Computed values

| Crystal | Space group | Method | Volumetric heat capacity at 298 K (PBEsol, harmonic approximation) [MJ/(m³·K)] |
|---|---|---|---|
| C2Fe2Tb | I4/mmm, No. 139 | derived from VASP (r2SCAN) and from harmonic phonons (PBEsol) | 2.83 |